Ta3Al3Bi4 (Cm) by r2SCAN+rVV10 -> formation energy ΔE_cp relative to the most competing phases 93 meV/atom, cohesive energy (E_coh) 4.74 eV atom⁻¹, total DOS at the Fermi energy 0.51 per eV per atom
CaFe2O4 (calcium ferrite) (R-3m, no. 166) by r2SCAN -> shear modulus 50 GPa, tensile modulus 135 GPa
Cu4ZnS3 (C2, no. 5) by AFQMC on cohesion (against r2SCAN) -> ΔE_coh (AFQMC − DFT) -0.12 eV atom⁻¹
La4GdO7 (Cm) by HSE06 -> computed E_g 1.22 eV
KMnMoO4F (Pna21) by r2SCAN -> largest local moment 4.09 μB, saturation magnetization 0.00 T, magnetic energy difference ΔE = E_other − E_FM (lowest-energy other order) -45 meV per magnetic atom
Al2BN3 (P2_1, no. 4) by r2SCAN -> mass per unit volume 3.00 g/cc, formation energy ΔE_cp relative to the most competing phases 203 meV/atom, cohesive energy (E_coh) 5.97 eV atom⁻¹
Cu2ScGaS4 (I-4, no. 82) by the RPA on the rivals' mixture (on r2SCAN's orbitals) -> energy above the mixture of competing phases (RPA) 95 meV/atom
NdCuO3 (R-3c, no. 167) by HSE06 (remark: 4f moments left out) -> largest local moment 1.00 μB, saturation magnetization 0.00 T